Calculated properties

crystal & space group & system & functional & remark & result \\
\hline
Ag2 Be1 Ge1 S4 & I-4 & - & PET-OMat-S (machine-learned potential) & - & elastic constant C44 26.86 GPa; Poisson's ratio (Hill average) 0.338 \\
Ba$_5$Ca(110) surface & P4/mmm & 10.3 Å thick layer & vdW-DF2 & - & density of states within about 0.2 eV of the Fermi level 1.578 states/eV per atom \\
Ta$_4$MoVC$_6$ & C2/m & - & LDA & - & density of states within about 0.4 eV of the Fermi level 0.432 states/eV per atom \\
In$_2$Te & Cmcm & - & r2SCAN & - & volume 30.8 Å³/atom \\
Ag3CuIn & Pnma & (100) surface, 13.9 Å film & LDA & doubtful & density of states within about 0.2 eV of the Fermi level 0.327 states/eV per atom \\
PdCu$_8$(100) surface & I4/mmm & 11.5 Å thick layer & r2SCAN & - & computed band gap 0.00 eV \\
AgCu$_2$Al(110) surface & P4mm & 6.5 Å thick layer & r2SCAN & doubtful: the k-mesh, or the interpolation on it, may be too coarse & density of states within about 0.2 eV of the Fermi level 0.303 states/eV per atom \\
BaLaPd2As2 & P-3m1 & - & PBEsol & - & density of states within about 0.4 eV of the Fermi level 0.370 states/eV per atom \\
ScFeC$_2$ & P4/nmm & Ni replacing Fe, 1 in every 8 substituted & HSE06 & - & density of states within about 0.4 eV of the Fermi level 0.258 states/eV per atom; spin polarisation near the Fermi level -2.61 %; net spin moment of the cell 11.65 μB; largest spin moment on one atom 2.146 μB \\
EuCd$_2$Sb$_2$(0001) surface & P$\bar{3}$m1 & 14.9 Å thick layer & MS-B86bl & doubtful & density of states within about 0.2 eV of the Fermi level 0.598 states/eV per atom \\
HfZr2Pt3Al3 & Amm2 & - & r2SCAN & - & formation energy -1.15 eV/atom \\
CaAuZn2 & - & (010) film, about 10 Å thick (on the ordered crystal's own axes), with Sr for the outermost Ca & HSE06 & - & work function 2.37 eV \\
Cs$_2$LiFeCl$_6$(110) surface & Fm$\bar{3}$m & 10.6 Å thick layer & HSE12s & not the ground state & electron affinity 4.95 eV \\
ordered RuSi$_{0.125}$Ge$_{0.875}$ & R3 & - & MACE-MPA-0 (machine-learned potential) & - & shear modulus (Hill average) 89.55 GPa; Young's modulus (Hill average) 228.9 GPa; highest zone-centre vibration of the computed cell 385.4 cm⁻¹; energy of mixing from RuSi and RuGe in the P213 structure 2.831 meV/atom; Poisson's ratio (Hill average) 0.278; longitudinal speed of sound in a polycrystal 5.492 km/s \\
AsS$_2$ & C2 & - & r²SCAN+D3(BJ)-ATM & - & mean electron effective mass 1.24 m_e \\
WCl$_3$Br & Immm & neutral Br self-interstitial, 30-atom supercell & B3PW91 & doubtful & computed widest gap near the Fermi level 1.162 eV \\
NbV$_2$Mo & P4/mmm & neutral Mo-site vacancy, 32-atom supercell & GAM & - & density of states within about 0.4 eV of the Fermi level 1.364 states/eV per atom \\
double perovskite Ba$_2$InSbO$_6$ & - & Ga replacing In, 1 in every 4 substituted & HSE06 & doubtful: it includes the strain energy of another functional's geometry & substitution energy -0.08 eV \\
YSeF & P63/mmc & (10-10) surface, 7.0 Å film & r2SCAN & - & computed smallest direct gap 2.908 eV \\
La$_3$AuS$_6$ & P$\bar{1}$ & Y replacing La (7-fold site), 1 in every 9 substituted & HSE06 & - & computed widest gap near the Fermi level 1.653 eV; computed gap between filled and empty levels 1.653 eV \\
magnesium selenite & Pnma & - & r2SCAN & - & lattice constant a 5.914 Å; lattice constant b 7.643 Å; lattice constant c 5.002 Å; density 4.444 g/cm³; mean distance to the nearest neighbour 1.802 Å; shortest distance between two atoms 1.725 Å \\
AgP$_3$O$_8$ & C2/m & Pt replacing Ag, 1 in every 4 substituted & HSE06 & - & substitution energy 2.47 eV \\
ScBr$_2$I & C2/m & - & HSE06+D3 & - & computed smallest direct gap 3.867 eV \\
Mg$_2$Sc$_2$Ir$_4$B(101) surface & I4/mmm & 18.7 Å thick layer & HSE12s & - & density of states within about 0.2 eV of the Fermi level 0.192 states/eV per atom \\